Crystal & Symmetry & Functional & Heat of formation [eV atom⁻¹] \\
\hline
Pt$_3$S$_4$Se$_2$ & C2/m & rVV10 & -0.43 \\